| Crystal | Space group | Method | Remark | top zone-centre optical mode [cm^-1] |
|---|---|---|---|---|
| tetragonal TiSiSe | #129 | PET-OMAD-S (machine-learned potential) | without LO-TO splitting | 405 |
| YGaN2 | P-4m2 | PET-OMAD-S (machine-learned potential) | without LO-TO splitting | 589 |